crystal, system, functional, CBM depth below vacuum [eV]
HfSn₂Se₆, "2D slab, at the lattice parameters of HfSn₂S₆", DFT (PBEsol), 5.3